Calculated properties

r²SCAN predicts that a Si dangling bond (backed by three Si, a model of the Pb1 centre) with N in place of the Si near the interface of SiO2 on Si(001) (0.7 Å into the Si from interface 2) (remark: one site in one model; shallow levels aren't counted) has a stable charge across the gap of Si of 0.00 e.

LAK on r2SCAN geometries predicts that an O atom (bonded to 2 Ga and 2 Zn; 2.30 Å from the defect) at an O vacancy holding one H (charge +1; as H on metal; the missing O was bonded to 1 Ga and 2 Zn; nearest metals Ga at 1.5 Å, Zn at 2.0 Å, Zn at 2.6 Å, Ga at 2.9 Å and Ga at 2.9 Å) in amorphous InGaZnO4 (cooled at 3 K/ps) (remark: such values missed their lab check; a learned potential made the glass; includes a lasting rearrangement of the glass) has a quadrupole coupling C_Q of ¹⁷O of 3.19 MHz.

r2SCAN+rVV10 gives a neutral C atom on Si's site in clean Si(001)-2×1, with its top layer of P (2.36 nm² cell) (remark: this method missed its lab check) a segregation energy from the ninth atomic layer to the second atomic layer (negative if favourable) of 0.97 eV, a segregation energy from the ninth atomic layer to the third atomic layer (between the dimer rows) (negative if favourable) of 0.89 eV, a segregation energy from the ninth atomic layer to the third atomic layer (under a dimer row) (negative if favourable) of -1.09 eV, a segregation energy from the ninth atomic layer to the fourth atomic layer (between the dimer rows) (negative if favourable) of 0.50 eV, a segregation energy from the ninth atomic layer to the fourth atomic layer (under a dimer row) (negative if favourable) of -0.63 eV and a segregation energy from the ninth atomic layer to the sixth atomic layer (negative if favourable) of -0.03 eV.

PBE0-D3(BJ)//ωB97X-D3(BJ) predicts that the gas-phase reaction CH3CH2SH + SiH(OSiH3)3 → H2 + Si(OSiH3)3(SCH2CH3) (second reactant: a molecular model of a hydride; surface modeled: silica) (remark: not checked against measurements) has a reaction enthalpy at 298 K of -56.7 kJ/mol.

a mean-field microkinetic model on r2SCAN+rVV10//rev-vdW-DF2 (worse than guessing on published processes) gives thermal ALD of NiAl on Al/Ni-terminated NiAl(110) from NiCl2, then Al(N(CH3)2)3, then H2 (doses: 10 Pa for 2 s then 100 Pa for 10 s then 100 Pa for 10 s, with 5 s purges) (remark: this model missed its lab check; growth from the precursor alone may be false; a dose's limit may be the assumed depth at some temperatures) a lowest temperature of the ALD window (scanned from 50 to 400 °C) of 275 °C and a highest temperature of the ALD window (scanned from 50 to 400 °C) of 325 °C.

r2SCAN+rVV10 + harmonic transition-state theory on rescaled r2SCAN geometries and vibrations gives interstitial H diffusion in hexagonal TaN (P-62m) (over-barrier hopping only, along [001], where transport is fastest, 1 bar H2 atmosphere, treated as an ideal dilute solution without compound formation) (remark: not checked against measurements) a log10 of the permeability in atoms/(m s) (100 °C) of -25.5, a log10 of the permeability in atoms/(m s) (400 °C) of -5.5 and a log10 of the permeability in atoms/(m s) (800 °C) of 3.8.

r2SCAN ΔSCF gives the nearest metal to an H on metal at an O vacancy holding one H (charge -1; with two electrons trapped on metals) in In-Ga-Zn oxide (amorphous, 4:2:3 metal atomic ratio) (remark: not checked against measurements; a learned potential made the glass; without the cell's charged background, about 0.2 eV higher per unit of positive charge; most sites may ionize in a larger cell; most sites are probably less stable than at charge +1) a core-level Zn 2p binding-energy shift (relative to its element's mean in the defect-free film, mean over 5 sites where that is Zn) of -0.14 eV, a core-level Zn 2p binding-energy shift (relative to its element's mean in the defect-free film, lowest of 5 sites where that is Zn) of -0.34 eV and a core-level Zn 2p binding-energy shift (relative to its element's mean in the defect-free film, highest of 5 sites where that is Zn) of 0.17 eV.

PBEsol ΔSCF on r2SCAN+rVV10 geometries predicts that a C atom (in C2H6Si; bonded to 3 H and Si; one of 2 alike) of the adsorbed product of the step SiMe3* → SiMe2* + Me* (earlier: SiMe3(NMe2) dissociates at its bond to NMe2) on uncovered (0001) face of cobalt (surface coverage 1.19 nm⁻²) (remark: not checked against measurements; the product may have lower forms) has a core-level C 1s binding-energy shift (relative to C bonded to 3 H and Si in gaseous SiMe3(NMe2), after adding the adsorbate-free surface's work function) of -0.82 eV.